Calculated properties

Task: estimate the DFT-PBEsol result for SnGeSi5C (space group I-4).
Answer: m_e* 0.24 m0

Task: estimate the r²SCAN+rVV10 result for ordered Cd1.5Hg0.5GeTe4 (space group C2).
Answer: m_e* 0.16 m0

Task: estimate the TASK result for SrMg2H6 (space group P-31m).
Answer: m_e* 0.55 m0

Q: What does DFT-r2SCAN give for CuGa2PSeS (space group C2221)?
A: The m_e* is 0.14 m0.

Task: estimate the GAM result for ordered Ga1.5Al0.5Se0.5Te2.5 (space group Cm).
Answer: m_e* 0.17 m0

Q: What does DFT (LDA) give for an ultrathin sheet of beta-arsenic(III) telluride (3-layer-thick film) (remark: doubtful: the gap is so narrow that the bands may be inverted)?
A: The m_e* is 0.05 m0.

Q: What does OFR2 give for Ga2CrAlO6 (space group R3)?
A: The m_e* is 0.39 m0.

Q: What does DFT-PBEsol give for Ba3Hf2O7 (space group I4/mmm)?
A: The m_e* is 0.49 m0.

Q: What does vdW-DF3-opt1 give for Cs4ZnAs2 (space group R-3m)?
A: The m_e* is 0.25 m0.

Task: estimate the r²SCAN+D3(BJ) result for ScHI2 (space group Cmcm) (remark: doubtful).
Answer: m_e* 1.17 m0

Q: What does OFR2 give for La2YLuO6 (space group R3)?
A: The m_e* is 0.59 m0.

Q: What does TASK give for InRhBr6 (space group C2)?
A: The m_e* is 2.71 m0.

Q: What does DFT-r2SCAN give for Sr2ZnAsBi (space group Cmc21)?
A: The m_e* is 0.54 m0.

Task: estimate the rVV10 result for TaNb2VS10 (space group Pm).
Answer: m_e* 1.02 m0

Q: What does DFT-PBEsol give for Sc3AlAs4S16 (space group I-4)?
A: The m_e* is 0.84 m0.

Q: What does WC give for BiSbOS2 (space group Cm)?
A: The m_e* is 0.21 m0.